When Si₃H₈ on nickel-terminated δ-Ni₂Si(100) (axes b < a < c) with a pre-existing chlorine coverage of 5.7 atoms per nm² (in-plane cell area 1.05 nm²) is calculated with optB88-vdW//rev-vdW-DF2 (remark: the same calculation in rev-vdW-DF2 missed its lab check on clean surfaces; an adsorbed state may be short-lived; it may split as it lands), the adsorption energy (negative values indicate binding) is -1.48 eV.
When Ir(CH2CHCH2)3 adsorbed on Ir(211) precovered with 7.7 O per nm² (1.82 nm² cell) is calculated with rev-vdW-DF2, the total net Bader charge summed over the adsorbate atoms is 0.80 e, the adsorption-induced work function change is -1.70 eV and the highest harmonic wavenumber of the adsorbate is 3163 cm-1.
We ran HSE06-D3(BJ)//r2SCAN+rVV10 on the reaction Sc(py)2* + 3 F* → Sc vacancy + ScF3(py)2(g) (py = pyridine) at a top Sc atom (originally bonded to 6 F) on ScF3(100) at its sixfold site (1.62 nm² cell) (remark: not checked against measurements; a state may be metastable; includes a rearrangement of the surface; the vacancy's form may be peculiar to r2SCAN+rVV10) and found that its energy required for desorption of the etch product is 5.03 eV.
We ran r2SCAN on an In atom (neighbours O at 2.07, 2.13, 2.13, 2.14 and 2.20 Å; nearest metal In at 3.21 Å; 2.72 Å from the defect) at an O vacancy with one H 2.6 Å away (charge 0; as H on metal; the missing O was bonded to 4 In; the metals nearest to the vacant site are In at 2.1 Å, In at 2.2 Å, In at 2.6 Å, In at 2.7 Å and Ga at 3.6 Å) in amorphous InGaZnO₄ with a low mass density of 5.53 g cm⁻³ (remark: not checked against measurements; a learned potential made the glass; this method's Ga and In couplings were 30 to 70% too small in two measured radicals; the isotropic part lacks core polarization; this form is never the stable one in HSE06) and found that its ¹¹⁵In isotropic hyperfine coupling constant is -16.2 MHz, its principal ¹¹⁵In hyperfine coupling constant of least magnitude is -15.8 MHz, its principal value of A(¹¹⁵In) with the second-largest magnitude is -16.2 MHz and its ¹¹⁵In HFCC (largest-magnitude principal component) is -16.6 MHz.